| Formula | Case | Theory | Remark | Quadrupole coupling C_Q of ⁶⁷Zn [MHz] |
|---|---|---|---|---|
| amorphous InGaZnO4 (a-InGaZnO4) | Zn atom (bonded to 3 O; 3.54 Å from the defect) at an O vacancy (charge 0; the missing O was bonded to 2 Ga and 1 Zn; nearest metals Ga at 1.3 Å, Zn at 1.9 Å, Ga at 2.5 Å, Ga at 3.1 Å and Zn at 3.4 Å) | HSE06 on r²SCAN geometries | such values missed their lab check; a learned potential made the glass | 52.8 |